Co3NiCu10 [#5]
functional: HISS
remark: doubtful: it includes the strain energy of another functional's geometry
energy of mixing ΔE_mix (reference states: Co2Cu5 and Ni2Cu5, both in space group Immm): -11.48 meV per atom